First-principles data

Within ωB97X-D3(BJ), gaseous AlCl2(OPh)⁻ (doublet, anion of: dichloro(phenoxo)aluminium) is found to have a Hirshfeld charge on the Al atom of 0.19 e, a Hirshfeld charge on each Cl atom of -0.35 e, a Hirshfeld charge on the phenoxo ligand of -0.49 e, a Hirshfeld spin population on the Al atom of 0.79, a Hirshfeld spin population on each Cl atom of 0.08 and a Hirshfeld spin population on the phenoxo ligand of 0.05. Within r2SCAN, an O atom (bonded to 2 In and 1 Zn; 2.85 Å from the defect) at interstitial H (charge -1; as a hydroxyl; nearest metals Zn at 2.6 Å, Zn at 2.7 Å, Zn at 2.8 Å, In at 2.9 Å and In at 3.3 Å) in amorphous InGaZnO4 (cooled at 270 K/ps) (remark: such values missed their lab check; a learned potential made the glass; metals trap two of the electrons, and in HSE06 such forms are almost never as stable as charge +1; includes a lasting rearrangement of the glass) is found to have a quadrupole coupling C_Q of ¹⁷O of 4.25 MHz and a field-gradient asymmetry η of 0.28. Within r2SCAN, a Zn atom (bonded to 3 O; to 4 O without the defect; 1.73 Å from the defect) at an O vacancy (charge 0; the missing O was bonded to 1 Ga and 2 Zn; nearest metals Ga at 1.5 Å, Zn at 1.7 Å, Zn at 1.7 Å, Zn at 3.4 Å and Zn at 3.4 Å) in amorphous In-Ga-Zn oxide (In:Ga:Zn = 1:1:4) (remark: such values missed their lab check; a learned potential made the glass) is found to have a quadrupole coupling C_Q of ⁶⁷Zn of 13.8 MHz and a field-gradient asymmetry η of 0.50. The F$_\text{O}$–N$_\text{O}$ center in monoclinic ordered Hf$_{0.5}$Zr$_{0.5}$O$_{2}$ (Pc) (polar orthorhombic phase, alternating Hf and Zr (001) layers, charge state +2, one O site coordinated by 2 Hf (2.04–2.13 Å) and 1 Zr (2.17 Å), the other by 2 Zr (2.04–2.16 Å) and 1 Hf (2.13 Å)) was studied in r2SCAN (remark: such values missed their lab check, which had only other elements), where its initial-state Zr 3d binding-energy shift from the perfect crystal (one atom 1.8 Å from the defect's centre) equals 0.10 eV, its initial-state Zr 3d binding-energy shift from the perfect crystal (one atom 2.5 Å from the defect's centre) equals 0.14 eV, its initial-state Hf 4f binding-energy shift from the perfect crystal (one atom 2.7 Å from the defect's centre) equals 0.43 eV, its initial-state Hf 4f binding-energy shift from the perfect crystal (one atom 3.0 Å from the defect's centre) equals 0.56 eV and its initial-state Hf 4f binding-energy shift from the perfect crystal (one atom 3.6 Å from the defect's centre) equals 0.32 eV. The V$_\text{Cu}$ defect in monoclinic Cu-Al compound CuAl (C2/m) (multiplicity 2, point symmetry C_2h, lattice angle β = 125°) was studied in PBEsol + dilute-defect thermodynamics with r²SCAN vibrations (remark: the same calculation in r2SCAN missed its lab check on diffusion in compounds), where its log10 of the equilibrium concentration per lattice site at 400 °C (stoichiometric crystal) equals -5.7, its log10 of the equilibrium concentration per lattice site at 400 °C (0.2 at.% excess Al) equals -5.1 and its log10 of the equilibrium concentration per lattice site at 400 °C (0.2 at.% excess Cu) equals -6.2. Within PBEsol, Co_Cu at the 1/2⟨110⟩ edge dislocation in cubic Cu (Fm-3m) (dislocation with b = 1/2⟨110⟩ lying along ⟨112⟩ in the (111) slip plane, defect–image distance 8.7 Å along the line) is found to have a distance from Co to its nearest atom (at the core) of 2.43 Å, a Löwdin charge of Co (at the core) of -0.04 e, a Hirshfeld moment of Co (at the core) of 1.01 μB, a distance of its best site from the core's centre of 5.6 Å and an excess Voronoi volume of its best site in the clean core of -2.6 %. A C atom (in C8H22HfN3; bonded to 2 H, N and C; one of 4 alike) of the adsorbed product of the step O-Hf(NEt2)3* + NH3 → O-Hf(NH2)(NEt2)2* + HNEt2 (earlier: Hf(NEt2)4 binds at O-H and loses NEt2 as HNEt2) on (101) surface of α-cristobalite SiO$_{2}$ with a single-silanol density of 4.9 nm⁻² (at a coverage of 0.61/nm²) was studied in PBEsol ΔSCF on r²SCAN+rVV10 geometries (remark: not checked against measurements; the product may have lower forms), where its core-level C 1s binding-energy shift (relative to C bonded to 2 H, N and C in gaseous Hf(NEt2)4) equals 0.15 eV. Within r2SCAN, Ga2O3 (C2/m) (β-gallia-type structure, axes b < c < a, β = 104°, in compression along [100], other stresses relaxed) is found to have a true compressive stress (at 10% compressive strain) of 9.19 GPa and a true compressive stress (at 12% compressive strain) of 8.66 GPa.